Compound	Symmetry	Case	Functional	Result	experiment
LaZrTa3O11	P6322	-	r2SCAN+rVV10	formation energy per atom -3.4 eV per atom	-
tetragonal GaMg (1 0 0)	I41/a, No. 88	-	RPBE	energy of hydrogen adsorption with the revised Perdew–Burke–Ernzerhof (RPBE) functional 0.21 eV	-
CaCu5-type Fe5Th (11-22)	-	-	DFT (r2SCAN)	surface energy 2.1 J/m²	-
Ac2PtTe	P63/mmc	-	hybrid DFT (HSE06)	calculated band gap 0.0 eV	-
tetragonal Ga3CoHoGe	I4/mmm, No. 139	-	r2SCAN+rVV10	cell volume per atom 16 Å³/atom	-
galena (PbS)	Fm-3m	interstitial H	the study of a defect (r2SCAN+rVV10, against HSE06's band edges)	ΔH_f of the defect at E_F = E_VBM + E_g/2 in its most favorable growth limit 1.57 eV	-
trigonal YF3	P-3c1, No. 165	-	DFT (r2SCAN)	ρ 5.28 g/cm^3; signed distance to the hull of all other phases (positive above) 27 meV atom⁻¹; E_coh 6.15 eV per atom	YF3 (Pnma): cohesive energy = 6.14 eV per atom (heats of formation); YF3 (orthorhombic YF3 type, Pnma): density = 5.069 g/cm³ (X-ray density, X-ray diffraction)
orthorhombic BiSrLi (1 0 2)	Pnma, No. 62	-	DFT (r2SCAN)	surface energy 0.6 J/m²	-